Computed values

transition-state theory on optB88-vdW//r2SCAN+rVV10 gives (cyclopentadienyl)tris(dimethylamido)hafnium adsorbed on a full inhibitor layer of octylphosphonic acid (bound by OctPO3H2 + OH* → PC8H17O3* + H* + H2O; 5.0 per nm²), less one molecule per cell, on OH-terminated amorphous HfO2 (6.7 OH nm⁻²) (surface cell area 1.19 nm²) (remark: not checked against measurements; one patch of a glass that a learned potential made; the reference layer relaxed to a lower form; with estimated vibrations) an Arrhenius E_a for molecular desorption at 250 °C of 0.99 eV, a log10 k_des (k_des in s⁻¹) for desorption of the intact molecule at 150 °C of 7.3, a log10 k_des (k_des in s⁻¹) for desorption of the intact molecule at 250 °C of 9.6 and a log10 k_des (k_des in s⁻¹) for desorption of the intact molecule at 350 °C of 11.1.
transition-state theory on rev-vdW-DF2//r2SCAN+rVV10 predicts that tricarbonyl(trimethylenemethane)ruthenium adsorbed on a full inhibitor layer of 1,3-diisopropylimidazol-2-ylidene (bound by IiPr → C9H15N2* + ½ H2; 1.9 per nm²), less one molecule per cell, on clean Ru(0001) surface (surface cell area 1.57 nm²) (remark: not checked against measurements; with estimated vibrations) has an Arrhenius E_a for molecular desorption at 250 °C of 3.37 eV, a log10 k_des (k_des in s⁻¹) for desorption of the intact molecule at 150 °C of -22.0, a log10 k_des (k_des in s⁻¹) for desorption of the intact molecule at 250 °C of -14.3 and a log10 k_des (k_des in s⁻¹) for desorption of the intact molecule at 350 °C of -9.1.
transition-state theory on rev-vdW-DF2//r2SCAN+rVV10 gives bis(hexafluoroacetylacetonato)copper adsorbed on methylated amorphous SiO2 (a model of SiOCH), with 2.8 Si-CH3 and 1.4 OH per nm² (2.90 nm² cell) (remark: not checked against measurements; one patch of a glass that a learned potential made; the slab may have a lower form) an Arrhenius E_a for molecular desorption at 250 °C of 0.88 eV, a log10 k_des (k_des in s⁻¹) for desorption of the intact molecule at 150 °C of 8.3, a log10 k_des (k_des in s⁻¹) for desorption of the intact molecule at 250 °C of 10.3, a log10 k_des (k_des in s⁻¹) for desorption of the intact molecule at 350 °C of 11.7 and a log10 k_des (k_des in s⁻¹) for desorption of the intact molecule at 450 °C of 12.6.
transition-state theory on r2SCAN+rVV10 predicts that tris(methylcyclopentadienyl)yttrium adsorbed on a full inhibitor layer of aniline (bound by aniline → C6H6N* + ½ H2; 2.7 per nm²), less one molecule per cell, on clean W(110) surface (surface cell area 1.48 nm²) (remark: not checked against measurements; with estimated vibrations) has an Arrhenius E_a for molecular desorption at 250 °C of 1.80 eV, a log10 of the prefactor of molecular desorption in s⁻¹ at 250 °C of 19.9, a log10 k_des (k_des in s⁻¹) for desorption of the intact molecule at 150 °C of -1.6, a log10 k_des (k_des in s⁻¹) for desorption of the intact molecule at 250 °C of 2.5 and a log10 k_des (k_des in s⁻¹) for desorption of the intact molecule at 350 °C of 5.3.